DFT results

Formula & Space group & Functional & Mean Sm-site bond distance (CN = 12) [angstrom] \\
\hline
SmAg2Zn & C2/c, #15 & PBEsol & 3.161 \\